Calculated properties

formula  space group  case  theory  remark  result  expt.
hexagonal close-packed argon  -  P = 2 GPa  HSE06+BSE  -  lowest direct exciton binding energy 1.792 eV; energy of the lowest optically active exciton 8.809 eV; refractive index at 589 nm including excitonic effects 1.500  Ar (fcc, Fm-3m) at ambient pressure: exciton binding energy 2.36 eV (Wannier series Rydberg, fitted for n >= 2); Ar (solid, Fm-3m) at ambient pressure: refractive index 1.29 (20 K)
hexagonal silicon(IV) oxide  P6322  -  HSE06+BSE  -  lowest direct exciton binding energy 1.323 eV; refractive index at 589 nm including excitonic effects 1.503  SiO2 (quartz): refractive index 1.544 (at 589 nm, uniaxial crystal); SiO2 (α-quartz, P3121): exciton binding energy 0.6 eV (single crystal, approximate, absorption edge minus first exciton peak)
trigonal TiAs2O6F2  P-3m1  cell parameters taken from TiP2O6F2  G0W0+BSE  -  lowest direct exciton binding energy 1.099 eV; refractive index at 589 nm including excitonic effects 1.851  -
Sr2GaNbO6  I4/m  -  HSE06+BSE  -  lowest direct exciton binding energy 0.855 eV; refractive index at 589 nm including excitonic effects 2.200  -
C-type lutetium disilicate  -  -  HSE06+BSE  doubtful  lowest direct exciton binding energy 1.013 eV; energy of the lowest optically active exciton 5.494 eV; refractive index at 589 nm including excitonic effects 1.844  Lu2Si2O7 (C2/m): refractive index 1.74 (Ce-doped)
rhombohedral CS14  R-3m  P = 1.5 GPa  HSE06+BSE  -  lowest direct exciton binding energy 1.137 eV; energy of the lowest optically active exciton 3.104 eV  -
YTaO4  Cmc21  -  HSE06+BSE  -  lowest direct exciton binding energy 0.489 eV; energy of the lowest optically active exciton 4.828 eV; refractive index at 589 nm including excitonic effects 2.210  -
tetragonal Ti2SiGeO8  I-4m2  cell parameters taken from Zr2SiGeO8  HSE06+BSE  -  lowest direct exciton binding energy 0.570 eV; energy of the lowest optically active exciton 3.229 eV; energy at which optical absorption first reaches 10 per micrometre 3.190 eV; reflectance (589 nm) 18.37 %; refractive index n (λ = 589 nm) 2.500  -
hexagonal BaCaNH  P63mc  -  G0W0+BSE  -  lowest direct exciton binding energy 0.448 eV; energy of the lowest optically active exciton 2.452 eV  -
tetragonal lanthanum iron oxide  P4mm  -  HSE06+BSE  doubtful  lowest direct exciton binding energy 0.473 eV; energy of the lowest optically active exciton 3.311 eV; energy at which optical absorption first reaches 10 per micrometre 3.244 eV; reflectance (589 nm) 17.51 %; refractive index n (λ = 589 nm) 2.439  -
rock salt strontium monoxide  -  (110) in-plane biaxial strain of +3%  HSE06+BSE  -  lowest direct exciton binding energy 0.441 eV; energy of the lowest optically active exciton 4.397 eV; refractive index at 589 nm including excitonic effects 2.075  unstrained SrO (rock-salt, Fm-3m): refractive index 1.87 (at 589 nm)
monoclinic SnSi4O9  C2  P = 1.5 GPa  G0W0+BSE  -  lowest direct exciton binding energy 0.748 eV; energy of the lowest optically active exciton 4.722 eV; refractive index at 589 nm including excitonic effects 1.899  -